Computed values

When tetragonal HfTiCu2Ge2 (space group I4mm) ((110)-plane biaxial strain: +3.6%) is calculated with GGA-PBEsol, the lattice constant a is 3.729 Å, the lattice constant c is 13.70 Å, the density is 8.707 g/cm³, the mean distance to the nearest neighbour is 2.587 Å, the shortest distance from Cu to its first shell of neighbours is 2.556 Å and the longest distance from Cu to its first shell of neighbours is 3.017 Å.
We ran GGA-PBEsol on monoclinic SnSiSe4 (space group C2) ((010)-plane biaxial strain: -1.5%) and found that its lattice constant a is 5.694 Å, its lattice constant b is 11.89 Å, its lattice constant c is 10.68 Å, its density is 4.273 g/cm³, its mean distance to the nearest neighbour is 2.352 Å and its shortest distance from Si to its first shell of neighbours is 2.265 Å.
We ran rev-vdW-DF2 on trigonal TaSn2S3Se3 (space group P3m1) (pressure: 0.5 GPa) and found that its lattice constant a is 3.641 Å, its lattice constant c is 17.86 Å, its density is 6.085 g/cm³ and its mean distance to the nearest neighbour is 2.611 Å.
We ran PBE+D3(BJ) on TaNbS2Te2 (space group P-6m2) (+3% biaxial strain in the (0001) plane) and found that its lattice constant a is 3.549 Å, its lattice constant c is 12.06 Å, its density is 7.491 g/cm³, its mean distance to the nearest neighbour is 2.650 Å, its shortest distance from Te to its first shell of neighbours is 2.779 Å and its longest distance from Te to its first shell of neighbours is 2.779 Å.